Simulation summary

At the HSE level, calcium at an interstitial site in AlN (in the lowest form on its migration path) (remark: not checked against measurements) shows a lowest principal value of the elastic dipole tensor for q = +2, E$_{F}$ = E$_{VBM}$ (positive = expansive) of 15.8 eV, an intermediate principal double-force moment of the defect (elastic dipole, positive = expansive), charge +2, Fermi level at the top of the valence band of 17.3 eV and a P$_{max}$(q = +2, E$_{F}$ = E$_{VBM}$), largest eigenvalue of the elastic dipole tensor (positive = expansion) of 40.2 eV.
At the RPBE ΔSCF on r²SCAN+rVV10 geometries level, a surface Mo atom (bonded to 2 O and 10 Mo, and to O of the adsorbate; 1.1 Å below the adsorbate-free surface's top heavy atom) beside reacted HCOOH (split into CHO2 (on Mo) and H (on O)) on p(2×1)-O/Mo(110) (0.5 ML, threefold hollow) (coverage 0.89 per nm²) (remark: other products may be lower) shows a Mo 3d5/2 binding energy (referenced to the Fermi level, calibrated to one measured line) of 228.28 eV and a Mo 3d5/2 binding energy shift relative to the substrate peak of 0.38 eV.
At the r²SCAN with semicore states level, an In atom (bonded to 6 O at 2.13 to 2.42 Å) in amorphous In2O3 (defect-free, quenched sample 3) (remark: such values missed their lab check, which had only other elements; a learned potential made the glass) shows a ¹¹⁵In NQCC (C_Q) of 140 MHz.
At the r²SCAN+rVV10 level, monoclinic (P21/c) Hf0.5Zr0.5O2 with Gd on 6.25% of the cation sites, Sc on 6.25% of the cation sites and compensating vacancies on 3.12% of the O sites (stress-free, one quasi-random Hf14Zr14Gd2Sc2O62 cell) shows a monoclinic cell angle of 99.4 ° and a cell volume divided by the number of cation sites of 35.25 Å^3.
According to rev-vdW-DF2//r²SCAN+rVV10, tetrakis(ethylmethylamido)hafnium adsorbed on a full inhibitor layer of ethanol (bound by EtOH → C2H5O* + ½ H2; 5.7 per nm²) on clean Ru(0001) (1.57 nm² cell) (remark: not checked against measurements) has an energy of molecular adsorption, with negative values meaning bound of -0.60 eV.
At the ωB97M-V//ωB97X-D3(BJ) level, gaseous MoCl(NH2) (name: amidochloromolybdenum) shows a Mo 4d AO contribution to the ionized MO (vertical ionization) of 44 %, a Mo 5s AO contribution to the ionized MO (vertical ionization) of 38 %, a N 2p AO contribution to the ionized MO (vertical ionization) of 8 %, a Cl 3p AO contribution to the ionized MO (vertical ionization) of 4 %, a hole-orbital weight outside the occupied free-atom shells (vertical ionization) of 5 % and a root-mean-square (RMS) radius of the orbital from which the electron is removed in vertical ionization of 1.6 angstrom.
At the r²SCAN+rVV10 level, the reaction Ti-O + H2O → Ti-OH + H-O of one molecule with one Ti-O bond in a-TiO$_{2}$ (at one 1.82 Å bond picked for a low product, with the attacked Ti bonded to 5 O, and the leaving O to 2 Ti at an angle of 146° to the bond, at the transition state) (remark: a learned potential made the glass; other bonds change too; the attacked bond doesn't fully break) shows an imaginary frequency ν‡ with the rest of the glass network frozen of 295 cm-1, a distance between the attacked Ti and the leaving O of 2.14 angstrom, an internuclear distance r between the attacked titanium and the oxygen of the attacking molecule of 2.10 angstrom, a distance d(O–H) between the molecule's O and the H being transferred of 1.12 angstrom and a leaving O–transferred H separation of 1.30 angstrom.
According to r²SCAN+rVV10, the band of the bend of CH bonded to two C and Ru (mixed with the C-C stretch of CH bonded to two C and Ru; the 4th highest in wavenumber of 5 such; 2 modes per cell) at the reacting site after the step O-H* + RuCp2 → O-Ru(C5H5)* + CpH on Q³ α-cristobalite SiO$_{2}$(101) surface (4.9 SiOH nm⁻²) (1.6 nm² cell) (remark: not checked against measurements; the product may have lower forms) has an infrared intensity I$_{⊥}$ (per cell, field perpendicular to the surface plane) of 0.9 km/mol.
At the PBE0-D3(BJ) level, gaseous SeH(iPr) shows a coordination bond length Se-H, central atom to ligand of 1.466 angstrom, a coordination bond length Se-C, central atom to ligand of 1.971 angstrom, an IAO charge on the central Se of -0.06 e and a net Bader charge on the Se center of 0.13 e.
At the LAK on r²SCAN geometries level, a Ga atom (bonded to 5 O; 2.44 Å from the defect) at interstitial H (charge -1; as a hydroxyl; nearest metals Ga at 2.4 Å, Ga at 2.4 Å, Ga at 2.5 Å, In at 2.7 Å and In at 2.9 Å) in a-InGaZnO (In:Ga:Zn = 1:4:1) (remark: such values missed their lab check; a learned potential made the glass; metals trap two of the electrons, and in HSE06 such forms are almost never as stable as charge +1; includes a lasting rearrangement of the glass) shows a NQCC C_Q for Ga-71 of 22.8 MHz.
According to LC-ωPBE-D3(BJ)/SMD//B3LYP-D4, the aqueous cleavage of the Si-N bond of Si(SiH3)(NH2)2-NHSiH3 (a cluster model of silicon-rich nitride) by HF with H3O⁺ (3 further explicit waters, etchant at 1 mol/L, its parts already together, an alternative to the lowest path found, associative path) (remark: this method missed its lab check; ωB97M-V's Si-N barriers are far below those from measured etch rates) has a Gibbs free energy barrier at 25 °C (largest rise from the reactants or any preceding minimum) of 35.2 kJ mol⁻¹.
At the HSE level, an aluminum substitutional on silicon adjacent to a nitrogen vacancy defect in sinoite (Si$_{2}$N$_{2}$O) (charge -1, spin 1/2, about C1 symmetry, nucleus: Si with 1 O at 1.63 Å and 3 N at 1.70 to 1.73 Å, 2.95 Å from the atom with the most spin) shows a Voronoi atomic spin population ρ of 0.011 electrons, a spin-up minus spin-down s occupation in the atom's PAW sphere of 0.003 electrons, a N$_{p}$↑ − N$_{p}$↓ in the atom's PAW sphere of 0.005 electrons and an integrated d spin density inside the atomic PAW sphere of 0.002 electrons.
According to a collision-limit estimate on PBE0-D3(BJ), the gas-phase reaction SbCl3(NH3) → SbCl3 + NH3 (remark: not checked against measurements) has a log10 of the upper limit to the high-pressure-limit rate constant (s⁻¹) at 200 °C of 11.8, a log10 of the upper limit to the high-pressure-limit rate constant (s⁻¹) at 300 °C of 12.6 and a log10 of the upper limit to the high-pressure-limit rate constant (s⁻¹) at 400 °C of 13.1.
At the HSE06 on r²SCAN geometries (VASP) level, interstitial Pd at the coherent twin boundary on (111) in Si (space group Fd-3m) (charge 0, relative to its lowest site in the bulk) (remark: not checked against measurements) shows a segregation energy at a site with 6 silicon neighbours, 1.1 Å from the fault centre of -0.059 eV.
At the r²SCAN+rVV10 level, the etch step (*Si)2GeF2 + HF(g) → (*Si)GeF3 + *SiH (HF breaking the Ge-Si back bond; once the site has reacted with 1 HF) on Si$_{0.5}$Ge$_{0.5}$(100)-2×1 capped with one H per dimer atom (at a site where one Ge atom starts bonded to F at 1.74, F at 1.76, Si at 2.39, Si at 2.39 Å, 1.22 nm² cell) (remark: one random arrangement of the alloy) shows a zero-point energy contribution to the activation energy from the adsorbed state of -0.15 eV, a ΔZPE‡ (separated reactants → TS) of -0.08 eV, a zero-point energy change upon adsorption prior to reaction of 0.08 eV and a ZPE correction to the reaction energy (separated reactants → product) of 0.02 eV.
At the harmonic transition-state theory on RPBE//rev-vdW-DF2 level, the reaction Ta(NH)Cl* → Ta(HCl)N* on N-terminated ε-TaN(10-11) (remark: only an estimate, as no saddle converged) shows a lg(k$_{fwd}$/s⁻¹) at 200 °C of -15.3, a lg(k$_{fwd}$/s⁻¹) at 300 °C of -10.2, a lg(k$_{fwd}$/s⁻¹) at 400 °C of -6.7 and a log10 k$_{r}$ (s⁻¹) for the reverse reaction at 300 °C of 10.5.
At the ωB97X-D3(BJ) level, gaseous GeH3Cl (name: chlorogermane) shows a germanium–hydrogen distance (centre to ligand) of 1.528 angstrom, a Ge–Cl distance of 2.152 angstrom, a Cl–Ge–H angle of 107 ° and an angle subtended at Ge by two H atoms of 112 °.
According to transition-state theory on r²SCAN on r²SCAN+rVV10 geometries, one Cl2 molecule in amorphous SiOCN with 11% H (modelled as Si40O40N18C10H14) (remark: not checked against measurements; the glass is a bond-switching model; for the intact gas, which may also react with the glass; may be too low, as a cell with no path isn't counted; uncertain by an order of magnitude or more; a real film may be far more permeable) has a 2-cell median of log₁₀ permeability at 200 °C in the dilute limit, with permeability in mol·m/(m²·s·Pa) of -25.8 and a 2-cell median of log₁₀ permeability at 400 °C in the dilute limit, with permeability in mol·m/(m²·s·Pa) of -22.9.
At the optB88-vdW//rev-vdW-DF2 level, the AlH(N(CH$_{3}$)$_{2}$)2 adsorbate on the Al/Sc-terminated Al$_{3}$Sc(111) slab (remark: the same calculation in rev-vdW-DF2 missed its lab check on binding energies) shows a ΔG$_{ads}$ (harmonic approximation, 200 °C, 10 Pa) of -0.75 eV, a ΔG$_{ads}$ (harmonic approximation, 300 °C, 10 Pa) of -0.47 eV and a ΔG$_{ads}$ (harmonic approximation, 400 °C, 10 Pa) of -0.18 eV.
At the r²SCAN+rVV10 level, HCl adsorbed on bare NiAl(110) (coverage 1.08 per nm², intact) (remark: this method missed its lab check) shows a ΔE$_{ads}$ (negative means binding) of -0.24 eV.
According to HISS + transition-state theory with a kT/h prefactor, regular Si-Si bond near the Si$_{4}$O$_{5}$N$_{2}$/Si(001) interface (1.0 Å into the Si from interface 1, total charge 0, reaction: Si-Si + H2 → Si-H + H-Si) (remark: one path at one site in one model; not checked against measurements) has a log10(k$_{f}$/s⁻¹) with zero-point energy correction at 125 °C of -16.8, a log10(k$_{f}$/s⁻¹) with zero-point energy correction at 400 °C of -4.4, a log10 of the ZPE-corrected reverse rate constant in s⁻¹ at 125 °C of -10.3 and a log10 of the ZPE-corrected reverse rate constant in s⁻¹ at 400 °C of -0.6.
According to ωB97M-V/SMD//B3LYP-D4, the seventh intermediate in the aqueous cleavage of the Si-N bond of Si(NH2)2F-NHSiH3 (a cluster model of silicon nitride) by NH2OH (by its O) (3 further explicit waters, etchant at 1 mol/L, associative path; at this point: adduct) has a Si-N Wiberg bond order (bond to the leaving group) of 0.39, an IAO partial charge of the central Si of 1.79 e and a q$_{IAO}$(leaving N) of -0.92 e.
At the rev-vdW-DF2 level, RhCl(CO) adsorbed on Si-terminated MnP-type RhSi(011) (axes b < a < c) (remark: some starts fell apart, so it may be short-lived) shows a Bader charge on the adsorbate (net) of -0.76 e, an adsorption-induced work function shift Δφ for a surface area of 1.58 nm² per adsorbate of 0.37 eV and a top harmonic vibrational frequency of the adsorbed species of 1981 cm-1.
According to r²SCAN-D4/SMD//B3LYP-D4, the aqueous-phase reaction between Br$_{2}$ and InCl$_{2}$(AsH$_{2}$)(H$_{2}$O) forming AsH$_{2}$Br and InBrCl$_{2}$(H$_{2}$O) (undissociated molecules at 1 mol/L in pure water, no explicit solvent) (remark: checked against only a few measurements) has a Gibbs free energy change for the reaction at 25 °C of -185.4 kJ mol⁻¹.
At the HISS level, the chlorine-on-oxygen substitutional defect in amorphous indium-gallium-zinc oxide (In:Ga:Zn molar ratio of 10:1:1) (at an O site originally bonded to Ga at 1.86 Å, In at 2.18 Å, In at 2.24 Å, In at 2.28 Å) (remark: a learned potential made the glass; not checked against measurements; one site in one model; includes a lasting rearrangement of the glass) shows a reaction energy ΔE for V_O (charge 0) + ½Cl$_{2}$ → filled site (charge +1) with E$_{F}$ at the conduction band minimum (negative if favourable) of -2.09 eV and a reaction energy ΔE for V_O (charge +2) + ½Cl$_{2}$ → filled site (charge +1) with E$_{F}$ at the conduction band minimum (negative if favourable) of -2.29 eV.
At the LDA level, a bilayer of WSSe (S-W-Se from the bottom) in AbA CaC stacking (sites lettered from the bottom, anions in capitals) (remark: not checked against measurements) shows a stacking energy relative to AbA BcB of 9.53 meV per unit cell, an interlayer spacing d (between the facing atomic planes) of 3.041 angstrom, an electrostatic potential step Δφ across the slab (vacuum above minus below) of 1372.6 mV, a wavenumber of the rigid-layer shear mode of 16.3 cm-1 and a rigid-layer breathing mode frequency of 27.0 cm-1.
At the LDA level, polar orthorhombic (Pca21) ZrO$_{2}$ with Ti on 12.5% of the cation sites ((001) film at +2% biaxial strain, one quasi-random Zr28Ti4O64 cell, single domain, axis 1 the long one and 3 along the polarization as counted from fluorite) (remark: not checked against measurements) shows an elastic constant C$_{44}$ of 75 GPa, an elastic constant C$_{55}$ of 54 GPa and an elastic constant C$_{66}$ of 96 GPa.
According to GGA-PBEsol, planar-constrained hexagonal h-GaN with 2.08% of the cations replaced by B (stress-free, one quasi-random Ga47BN48 cell) (remark: not checked against measurements) has a total energy difference with respect to the wurtzite phase of 460.6 meV per formula unit.
At the r²SCAN-D4//ωB97X-D3(BJ) level, the HfH + H⁺ + 2e⁻ channel in the electron ionization of gas-phase HfH$_{2}$ (remark: not checked against measurements) shows a thermochemical reaction threshold ΔE(0 K) of 16.58 eV.
At the r²SCAN level, a Zn atom (neighbours O at 1.99, 2.00 and 2.03 Å; H at 1.73 Å; nearest metal Zn at 2.73 Å; 1.73 Å from the defect) at an O vacancy holding one H (charge +1; as H on metal; the missing O was bonded to 1 In, 1 Ga and 1 Zn; nearest metals In at 2.1 Å, Zn at 2.4 Å, Ga at 3.3 Å, In at 3.5 Å and Zn at 3.7 Å) in InGaZnO$_{4}$ (amorphous, low density, 5.24 g/cm³) (remark: such values missed their lab check; a learned potential made the glass; includes a lasting rearrangement of the glass) shows a ⁶⁷Zn quadrupolar coupling constant C_Q of 14.1 MHz and an electric-field-gradient (EFG) asymmetry η of 0.86.
At the rev-vdW-DF2 level, SiH$_{3}$* → SiH$_{2}$* + H* on Cu(111) (remark: this method missed its lab check) shows an activation barrier relative to the adsorbed reactant of 0.38 eV.
According to B3LYP-D4/C-PCM, the second transition state for hydrolysis of the Si–O bond in the SiO$_{2}$ cluster model Si(OSiH$_{3}$)(OH)$_{2}$-OSiH$_{3}$ in water (3 further explicit waters, in pure water, associative path; at this point: 2 H transfers) has a d(Si–O) for the bond to the leaving group of 1.754 angstrom and an imaginary frequency (absolute value) of 642 cm-1.